Calculated properties

We ran r2SCAN meta-GGA on rhodium segregated at the Mo(001)∥TiN(001) coincidence interface (substituting on the most compressed Mo site, one solute atom per 0.79 nm², matched at 8:9 surface cells, rotated by 45°, TiN strained by -0.7% and -0.7%) (remark: not checked against measurements; an idealized interface, with no sites tried inside the TiN) and found that its segregation energy from a substitutional site in bulk Mo (negative if bound) is -0.99 eV.